Within PBEsol (partly with r²SCAN force constants) + T-matrix and Boltzmann transport, a Rh dopant on a Si site (Rh_Si) in 3C-SiC ([defect] = 1×10²⁰ cm⁻³, q = +1, ignoring scattering from mobile carriers) (remark: the same calculation in r2SCAN missed its lab check on dopants that give free carriers; the defect's scattering is probably a little low; may not be converged in the phonon mesh; from a small supercell, whose images affect the defect strongly) is found to have a lattice thermal conductivity at 300 K with defect scattering from force-constant changes only of 331 W/(m K).